DFT results

amorphous InGaZnO4 (cooled at 3 K/ps), O atom (bonded to 2 In and 1 Ga at 1.84 to 2.18 Å), defect-free, quenched sample 7 / r2SCAN meta-GGA (remark: such values missed their lab check; a learned potential made the glass) / ¹⁷O C_Q 4.15 MHz / quadrupolar asymmetry 0.66